[GGA-PBE] InGaSb2 in Cm, #8, neutral Ga vacancy, pure-element reservoirs, 36-atom supercell (remark: doubtful: it includes the strain energy of another functional's geometry): formation energy = 0.20 eV
[WC] Co2HfSi2 (100) surface in I4/mmm, #139, 5.6 Å thick layer: DOS within ~0.2 eV of E_F = 1.080 states/eV per atom